Calculated properties

D022 Mn3Ge(112) surface
functional: RPBE
remark: on (112), next to Mn
RPBE activation energy for N2 dissociation from the gas phase: 0.89 eV
RPBE energy of the N2 dissociation transition state relative to the gas-phase molecule and clean surface: 0.894 eV

HfMn3 (P3m1), (10-10) surface
functional: RPBE
remark: on the HfMn2 side of (10−10), nearest to Mn
RPBE activation energy for N2 dissociation from the gas phase: 0.04 eV

beta-MoB (Cmcm), (111) surface
functional: RPBE
remark: on (111), next to B and Mo
RPBE activation energy for N2 dissociation from the gas phase: 1.23 eV
RPBE dissociative adsorption energy of N2 (adjacent fragments): -0.86 eV

monoclinic Nb3Mo7(31-2) surface (C2/m)
functional: RPBE
remark: on (31−2), nearest to Nb
RPBE activation energy for N2 dissociation from the gas phase: 0.01 eV

tetragonal Zr10ReSb5(110) surface (I422)
functional: RPBE
remark: on the Zr side of (110), with the saddle 2.35 eV below the gas
RPBE activation energy for N2 dissociation from the gas phase: 0.00 eV

Sc3Fe7B2 (R-3m), (0001) surface
functional: RPBE
remark: on (0001), with the saddle 0.71 eV below the gas
RPBE activation energy for N2 dissociation from the gas phase: 0.00 eV

L10 MnGa(101) surface
functional: RPBE
remark: on (101), next to Ga and Mn
RPBE activation energy for N2 dissociation from the gas phase: 2.49 eV
RPBE energy of the N2 dissociation transition state relative to the gas-phase molecule and clean surface: 2.491 eV
RPBE dissociative adsorption energy of N2 (adjacent fragments): 0.16 eV

rhombohedral Ti3Co4Zn(11-20) surface (R-3m)
functional: RPBE
remark: on (11−20)
RPBE activation energy for N2 dissociation from the gas phase: 0.00 eV

tetragonal Mn3FeAl4(104) surface (P4/mmm)
functional: RPBE
remark: on (104), next to Al and Mn
RPBE activation energy for N2 dissociation from the gas phase: 1.36 eV
ΔE‡(N2* dissociation, RPBE): 1.61 eV
RPBE energy of the N2 dissociation transition state relative to the gas-phase molecule and clean surface: 1.36 eV
RPBE dissociative adsorption energy of N2 (adjacent fragments): -0.27 eV

orthorhombic ZrMoGe(210) surface (Pnma)
functional: RPBE
remark: on (210), nearest to Mo and Zr
RPBE activation energy for N2 dissociation from the gas phase: 0.02 eV

cubic IrBe(110) surface (Pm-3m)
functional: RPBE
remark: on (110), next to Be and Ir
RPBE activation energy for N2 dissociation from the gas phase: 1.36 eV
RPBE dissociative adsorption energy of N2 (adjacent fragments): -0.14 eV

Fe4Pt (I4/m), (310) surface
functional: RPBE
remark: on (310), next to Fe
RPBE activation energy for N2 dissociation from the gas phase: 0.97 eV
ΔE‡(N2* dissociation, RPBE): 1.26 eV
RPBE energy of the N2 dissociation transition state relative to the gas-phase molecule and clean surface: 0.967 eV
RPBE dissociative adsorption energy of N2 (adjacent fragments): -1.10 eV

orthorhombic Y2CuSi3(111) surface (Fmmm)
functional: RPBE
remark: on (111), next to Si and Y
RPBE activation energy for N2 dissociation from the gas phase: 1.42 eV

orthorhombic TaRe2B(010) surface (Cmcm)
functional: RPBE
remark: on (010)
RPBE activation energy for N2 dissociation from the gas phase: 0.00 eV

Y5Ge3 (P63/mcm), (0001) surface
functional: RPBE
remark: on (0001), with the saddle 2.17 eV below the gas
RPBE activation energy for N2 dissociation from the gas phase: 0.00 eV

orthorhombic Fe5Co(010) surface (Cmmm)
functional: RPBE
remark: on the Fe side of (010), next to Fe
RPBE activation energy for N2 dissociation from the gas phase: 0.89 eV
ΔE‡(N2* dissociation, RPBE): 1.26 eV
RPBE energy of the N2 dissociation transition state relative to the gas-phase molecule and clean surface: 0.89 eV
RPBE dissociative adsorption energy of N2 (adjacent fragments): -0.26 eV

hexagonal BaCu(0001) surface (P63/mmc)
functional: RPBE
remark: on (0001), next to Ba and Cu
RPBE activation energy for N2 dissociation from the gas phase: 1.80 eV
RPBE dissociative adsorption energy of N2 (adjacent fragments): 0.42 eV
RPBE energy of the N2 dissociation transition state relative to the gas-phase molecule and clean surface: 1.795 eV

cubic Hf3TiC4(100) surface (Pm-3m)
functional: RPBE
remark: on the HfC side of (100), next to C and Hf
RPBE activation energy for N2 dissociation from the gas phase: 2.29 eV

tetragonal La6Fe9Al5(001) surface (I4/mcm)
functional: RPBE
remark: on (001)
RPBE activation energy for N2 dissociation from the gas phase: 0.00 eV

orthorhombic Mn3Fe(110) surface (Pmmm)
functional: RPBE
remark: on (110), next to Mn
RPBE activation energy for N2 dissociation from the gas phase: 0.43 eV

trigonal Mn2Fe3Al4(10-13) surface (P-3m1)
functional: RPBE
remark: on (10−13), next to Al, Fe and Mn
RPBE activation energy for N2 dissociation from the gas phase: 1.21 eV
RPBE dissociative adsorption energy of N2 (adjacent fragments): -1.56 eV
RPBE energy of the N2 dissociation transition state relative to the gas-phase molecule and clean surface: 1.206 eV

orthorhombic CeRu2B(001) surface (Pnma)
functional: RPBE
remark: on (001), next to B, Ce and Ru
RPBE activation energy for N2 dissociation from the gas phase: 1.38 eV
RPBE dissociative adsorption energy of N2 (adjacent fragments): -1.43 eV

Ta3Ge (P42/n), (110) surface
functional: RPBE
remark: on (110), nearest to Ta
RPBE activation energy for N2 dissociation from the gas phase: 0.33 eV

orthorhombic Sr3Pd2Cu(101) surface (Pnma)
functional: RPBE
remark: on (101), next to Cu, Pd and Sr
RPBE activation energy for N2 dissociation from the gas phase: 2.15 eV
RPBE dissociative adsorption energy of N2 (adjacent fragments): 1.24 eV
RPBE energy of the N2 dissociation transition state relative to the gas-phase molecule and clean surface: 2.149 eV

orthorhombic GdCo2Ni2B(111) surface (Cmm2)
functional: RPBE
remark: on the Gd side of (111), next to Co and Gd
RPBE activation energy for N2 dissociation from the gas phase: 0.78 eV